When the 96 O atoms in amorphous ternary oxide containing indium and zinc in a mole ratio of 2 to 1 (non-defective cell, melt-quench realization 6) is calculated with r2SCAN (remark: not checked against measurements; a learned potential made the glass), the standard deviation of the initial-state O 1s core-level shift across atoms is 0.30 eV, the minimum initial-state O 1s binding energy shift relative to the mean is -0.61 eV and the ΔBE_max(O 1s) (initial-state approximation, referenced to the site average) is 0.66 eV.
When the 91 O atoms in amorphous indium gallium zinc oxide with an atomic ratio of In:Ga:Zn = 2:1:2 (non-defective cell, melt-quench realization 7) is calculated with r2SCAN (remark: not checked against measurements; a learned potential made the glass), the standard deviation of the initial-state O 1s core-level shift across atoms is 0.36 eV, the minimum initial-state O 1s binding energy shift relative to the mean is -0.77 eV and the ΔBE_max(O 1s) (initial-state approximation, referenced to the site average) is 0.90 eV.
When the 90 O atoms in amorphous ternary oxide containing indium and zinc in a mole ratio of 1 to 1 (non-defective cell, melt-quench realization 5) is calculated with r2SCAN (remark: not checked against measurements; a learned potential made the glass), the standard deviation of the initial-state O 1s core-level shift across atoms is 0.26 eV, the minimum initial-state O 1s binding energy shift relative to the mean is -0.72 eV and the ΔBE_max(O 1s) (initial-state approximation, referenced to the site average) is 0.54 eV.
When the 108 O atoms in amorphous ternary oxide containing indium and gallium in a mole ratio of 1 to 1 (non-defective cell, melt-quench realization 5) is calculated with r2SCAN (remark: not checked against measurements; a learned potential made the glass), the standard deviation of the initial-state O 1s core-level shift across atoms is 0.39 eV, the minimum initial-state O 1s binding energy shift relative to the mean is -1.20 eV and the ΔBE_max(O 1s) (initial-state approximation, referenced to the site average) is 0.98 eV.